First-principles data

| Crystal | Symmetry | System | Theory | Remark | Result |
|---|---|---|---|---|---|
| disilicon dinitride oxide | Cmc2_1, orthorhombic | point defect W_i, in the lowest-energy configuration along its migration path | DFT-PBEsol | the supercell may bias an open shell's anisotropy; not checked against measurements | lowest of the three principal elastic dipole components, charge +2, Fermi level pinned to the VBM (positive = lattice dilation) -13.0 eV; median eigenvalue of Pij for q = +2 and EF = Ev (positive = lattice expansion) -4.1 eV; maximum principal elastic dipole, charge +2, EF − E_VBM = 0 (positive for expansion) 4.1 eV |
| alpha-Al2O3 | R-3c | interstitial C, in its lowest form at each charge | hybrid DFT (HSE06) | not checked against measurements | minimum principal component of the elastic dipole tensor for q = 0 (positive = expansive) 13.5 eV; second-largest principal component of the elastic dipole tensor for charge state 0 (positive if the defect expands the lattice) 15.5 eV; maximum eigenvalue of the elastic dipole tensor Pij for q = 0 (positive = expansive) 28.2 eV |
| diamond-cubic germanium | Fd-3m, cubic | point defect Ag_Ge, lowest-energy configuration for each charge state | DD-r2SCAN | the spin is unsure | lowest of the three principal elastic dipole components, charge +1, Fermi level pinned to the VBM (positive = lattice dilation) -1.5 eV; median eigenvalue of Pij for q = +1 and EF = Ev (positive = lattice expansion) -1.5 eV; maximum principal elastic dipole, charge +1, EF − E_VBM = 0 (positive for expansion) 10.4 eV |
| α-quartz germanium(IV) oxide | - | point defect Cl_i, in the lowest-energy configuration along its migration path | DFT (r2SCAN) | not checked against measurements | lowest of the three principal elastic dipole components, charge +1, Fermi level pinned to the VBM (positive = lattice dilation) 3.4 eV; median eigenvalue of Pij for q = +1 and EF = Ev (positive = lattice expansion) 3.9 eV; maximum principal elastic dipole, charge +1, EF − E_VBM = 0 (positive for expansion) 6.7 eV |
| tetragonal rutile tin(IV) oxide | - | (Al_Sn–In_Sn) defect complex, lowest-energy configuration for each charge state | DFT (r2SCAN) | the supercell may bias an open shell's anisotropy; not checked against measurements | lowest of the three principal elastic dipole components, charge -1, Fermi level pinned to the VBM (positive = lattice dilation) -7.4 eV; median eigenvalue of Pij for q = -1 and EF = Ev (positive = lattice expansion) -3.8 eV; maximum principal elastic dipole, charge -1, EF − E_VBM = 0 (positive for expansion) -3.2 eV |
| CuAu-I ordered InGaAs2 | P-4m2 | Fe on Ga's site, an ordered alloy, in its lowest form at each charge | DFT (r2SCAN) | not checked against measurements | minimum principal component of the elastic dipole tensor for q = 0 (positive = expansive) -1.1 eV; second-largest principal component of the elastic dipole tensor for charge state 0 (positive if the defect expands the lattice) -0.5 eV; maximum eigenvalue of the elastic dipole tensor Pij for q = 0 (positive = expansive) -0.5 eV |
| alpha-quartz SiO2 | P3221 | N on O's site next to Zr on Si's site, in its lowest form at each charge | DD-r2SCAN | the pair may not be bound; the supercell may bias an open shell's anisotropy; not checked against measurements | minimum principal component of the elastic dipole tensor for q = 0 (positive = expansive) -0.3 eV; second-largest principal component of the elastic dipole tensor for charge state 0 (positive if the defect expands the lattice) 6.0 eV; maximum eigenvalue of the elastic dipole tensor Pij for q = 0 (positive = expansive) 12.1 eV |
| baddeleyite-type hafnium(IV) oxide | - | (Y_Hf–Cu_i) defect complex, lowest-energy configuration for each charge state | DFT (r2SCAN) | not checked against measurements | lowest of the three principal elastic dipole components, charge +2, Fermi level pinned to the VBM (positive = lattice dilation) 12.3 eV; median eigenvalue of Pij for q = +2 and EF = Ev (positive = lattice expansion) 17.1 eV; maximum principal elastic dipole, charge +2, EF − E_VBM = 0 (positive for expansion) 23.8 eV |
| ZB gallium monoarsenide | - | point defect Ag_Ga, lowest-energy configuration for each charge state | DFT (r2SCAN) | - | minimum principal component of the elastic dipole tensor for q = 0 (positive = expansive) 0.8 eV; second-largest principal component of the elastic dipole tensor for charge state 0 (positive if the defect expands the lattice) 0.8 eV; maximum eigenvalue of the elastic dipole tensor Pij for q = 0 (positive = expansive) 5.4 eV |
| w-aluminium nitride | - | (C_N–Zr_Al) defect complex, lowest-energy configuration for each charge state | hybrid DFT (HSE06) | not checked against measurements | minimum principal component of the elastic dipole tensor for q = 0 (positive = expansive) 9.2 eV; second-largest principal component of the elastic dipole tensor for charge state 0 (positive if the defect expands the lattice) 19.0 eV; maximum eigenvalue of the elastic dipole tensor Pij for q = 0 (positive = expansive) 19.0 eV |
| zinc-blende ZnS | F-43m | Cl on S's site next to a vacancy of S, in its lowest form at each charge | DFT (r2SCAN) | not checked against measurements | lowest of the three principal elastic dipole components, charge +1, Fermi level pinned to the VBM (positive = lattice dilation) -8.0 eV; median eigenvalue of Pij for q = +1 and EF = Ev (positive = lattice expansion) -3.4 eV; maximum principal elastic dipole, charge +1, EF − E_VBM = 0 (positive for expansion) -0.5 eV |
| hafnium zirconate | Pc, monoclinic | (Al_Hf–W_Hf) defect complex, ordered alloy, ground-state structure in each charge state | hybrid DFT (HSE06) | the supercell may bias an open shell's anisotropy; not checked against measurements | minimum principal component of the elastic dipole tensor for q = 0 (positive = expansive) -15.3 eV; second-largest principal component of the elastic dipole tensor for charge state 0 (positive if the defect expands the lattice) -12.2 eV; maximum eigenvalue of the elastic dipole tensor Pij for q = 0 (positive = expansive) -1.7 eV |